Computed values

* Ca3SbO6 in C2/m, No. 12: r²SCAN volume 13.7 Å³/atom
* Mg2Au3 in I4/mmm, No. 139: r²SCAN mean interband ε2 from 800 to 2500 nm 42
* CsSbCl4 in C2/m, No. 12: r2SCAN+rVV10 gap slope with pressure -67.5 meV/GPa, calculated gap slope with log volume 1.11 eV, calculated least direct gap slope with log volume 0.15 eV, hydrostatic bulk modulus 16.4 GPa
* V12IrGe3 in Pmmm, No. 47: r²SCAN states at the Fermi level per eV per atom of its element (V 3d) 1.21, states at the Fermi level per eV per atom of its element (Ir 5d) 0.38, states at the Fermi level per eV per atom of its element (Ge 4s) 0.016, states at the Fermi level per eV per atom of its element (Ge 4p) 0.15
* BaCuMg2Se4 in Cmcm, No. 63: r²SCAN formation energy -1.29 eV/atom
* Cs2AgPdF6 in Fm-3m: r²SCAN unscreened plasma energy of free electrons 1.78 eV, lowest plasmon 1.03 eV, width of clear window above plasmon 0.10 eV, sunlight absorbed by an opaque piece 77 %, daylight through a 10 nm film 76 %, mean interband ε2 from 800 to 2500 nm 1.3
* GaCr3S6 in P3m1, No. 156: r²SCAN formation energy -0.99 eV/atom
* Sc2MgZn16 in R3m, No. 160: r²SCAN (remark: metallic, and in good metals electrons carry most of the heat) bulk over shear modulus 1.67, longitudinal sound speed 5.02 km/s, transverse sound speed 2.90 km/s, mean sound speed 3.22 km/s, Debye temperature 387 K, minimum lattice thermal conductivity 0.98 W/(m K)
* C4H14Cl2N2O6Zn in C2/c: r2SCAN+rVV10 formation energy -0.83 eV/atom
* NbGa2 in I41/amd: r²SCAN electrons per atom (filled shells, Nb 4d) 4.5, band centre from the Fermi level (filled shells, Nb 4d) -2.65 eV, electrons per atom (filled shells, Ga 4s) 1.0, band centre from the Fermi level (filled shells, Ga 4s) -7.30 eV, electrons per atom (filled shells, Ga 4p) 2.0, band centre from the Fermi level (filled shells, Ga 4p) -4.17 eV
* NiFeNbO4F2 in Pm, No. 6: r2SCAN+U mean Bader charge (Ni) 1.49 e, mean Bader charge (Fe) 1.99 e, mean Bader charge (Nb) 2.87 e, mean Bader charge (O) -1.21 e, mean Bader charge (F) -0.77 e
* C10H18CdN4O8 in C2/m, No. 12: r2SCAN+rVV10 shear modulus 8.6 GPa, Young's modulus 23.1 GPa, Poisson ratio 0.34, density 2.00 g/cm³, hydrostatic bulk modulus 19.9 GPa, universal anisotropy index 18
* C20H14ClN in P-1, No. 2: r2SCAN+rVV10 formation energy -0.01 eV/atom
* Mg2ZnSe2S in Cmc21: r²SCAN electron mass (along c) 0.21 m_e, electron mass (along b) 0.23 m_e, electron mass (along a) 0.23 m_e
* HgS in Pm-3n: HSE calculated band gap 0.68 eV [lab value: HgS (P3121): band gap = 2.1 eV (red form)]
* LaY2Si4 in Immm, No. 71: r²SCAN field gradient Vzz (La) -3.71 ×10²¹ V/m², field gradient's asymmetry (La) 0.81, quadrupole coupling size (La) 18.5 MHz, highest NQR line (La) 3.68 MHz, field gradient Vzz (Y) 0.71 ×10²¹ V/m², field gradient's asymmetry (Y) 0.62
* Ba3Bi2MgO9 in P-3m1: r²SCAN field gradient Vzz (Bi) 9.26 ×10²¹ V/m², field gradient's asymmetry (Bi) 0.00, quadrupole coupling size (Bi) 94.5 MHz, highest NQR line (Bi) 15.8 MHz, field gradient Vzz (Mg) -0.06 ×10²¹ V/m², field gradient's asymmetry (Mg) 0.00
* C8H9NO3 in P-1, No. 2: r2SCAN+rVV10 hole mass (at 17° from [10−1]) 3.0 m_e, hole mass (at 23° from [101]) 10 m_e, hole mass (at 6° from the normal to the ac plane) 40 m_e
* Sr2CaPd7Pt2 in R-3m, No. 166: r²SCAN magnetisation 0.046 T, spin polarisation at Fermi level 18 %
* Pd5CuGa6 in Cmmm, No. 65: r²SCAN permittivity at 633 nm (ε1) -7.9, permittivity at 633 nm (ε2) 13
* La5YBi6 in C2/m, No. 12: r2SCAN+rVV10 mean Bader charge (La) 1.55 e, mean Bader charge (Y) 1.72 e, mean Bader charge (Bi) -1.58 e
* Sc3Ag2 in I4/mmm: r²SCAN states at the Fermi level 0.72 per eV per atom
* AgCuCrF6 in C2/c, No. 15: r2SCAN+U electrons per atom (filled shells, Ag 4d) 9.9, band centre from the valence band top (filled shells, Ag 4d) -0.77 eV, electrons per atom (filled shells, Cu 3d) 9.1, band centre from the valence band top (filled shells, Cu 3d) -4.34 eV, electrons per atom (filled shells, Cr 3d) 3.9, band centre from the valence band top (filled shells, Cr 3d) -2.84 eV
* YPt2Si in Cmcm: r²SCAN mean Bader basin volume (Y) 13.7 Å³, mean Bader basin volume (Pt) 22.1 Å³, mean Bader basin volume (Si) 11.4 Å³